Computed values

crystal & space group & case & theory & remark & result \\
\hline
NiAl & Pm-3m & La migration by the vacancy mechanism, on Al's site, paired with a vacancy of Al & r²SCAN & - & lanthanum Bader net charge in the minimum-energy state 1.19 e; magnetic moment of La in the lowest-energy state 0 Bohr magnetons; defect-induced volume change upon relaxation, lowest-energy state 12.6 Å3; shortest La–Ni interatomic distance in the most stable configuration 2.48 Å \\
Al1 Mo3 & Pm$\bar{3}$n & substitutional La impurity at the Mo site & r²SCAN & - & partial charge on lanthanum from Bader analysis 0.48 e; magnetic moment on the La atom 0 Bohr magnetons; defect relaxation volume 14.0 Å3; d$_{min}$(La-Mo) 2.54 Å; d$_{min}$(La-Al) 2.87 Å \\
PtAl2 & Fm-3m & La on Al's site & r²SCAN & - & partial charge on lanthanum from Bader analysis 1.36 e; magnetic moment on the La atom 0 Bohr magnetons; defect relaxation volume 21.6 Å3; d$_{min}$(La-Pt) 2.76 Å; d$_{min}$(La-Al) 3.15 Å \\
additional lanthanum atom in the amorphous Y$_{2}$Si$_{2}$O$_{7}$ matrix & - & charge state +3, averaged over cells & r²SCAN & a learned potential made the glass & Bader net charge q$_{B}$ of La at the top of the migration barrier 2.17 e; net spin moment at the migration saddle point 0.0 Bohr magnetons; nearest-neighbor distance of La at the transition state of migration 2.19 Å; E$_{strain}$(TS) of the amorphous host, migration 7.80 eV \\
additional lanthanum atom in the amorphous Nb$_{2}$O$_{5}$ matrix & - & charge state +3, averaged over cells & r²SCAN & a learned potential made the glass & Q$_{Bader}$(La) at the initial minimum of the migration path 2.27 e; net spin moment at the initial site of the migration path 0.0 Bohr magnetons; nearest-neighbor distance of La in the initial state of migration 2.34 Å; host strain energy at the start of the migration path 2.37 eV \\
additional lanthanum atom in the amorphous Ru$_{70}$Ta$_{30}$ matrix & - & relaxed from the largest voids, site-averaged & r²SCAN & a learned potential made the glass & Bader charge of La at rest 1.04 e; volume assigned to lanthanum at rest by Bader partitioning of the charge density 17.9 Å3; on-site magnetic moment of lanthanum in its relaxed configuration 0 Bohr magnetons; shortest interatomic distance from La after relaxation 2.64 Å \\
niobium disilicide (NbSi$_{2}$) & P6$_{2}$22 & substitutional La impurity at the Si site & r²SCAN & - & partial charge on lanthanum from Bader analysis 0.75 e; magnetic moment on the La atom 0 Bohr magnetons; defect relaxation volume 18.8 Å3; d$_{min}$(La-Nb) 2.74 Å; d$_{min}$(La-Si) 2.85 Å \\
La on Zr's site in amorphous Zr41Si11N48 & - & mean over sites & r²SCAN & a learned potential made the glass & Bader partial charge of lanthanum 1.69 e; volume of the Bader basin of La 19.6 Å3; magnetic moment on La 0 Bohr magnetons; shortest interatomic distance from La 2.37 Å \\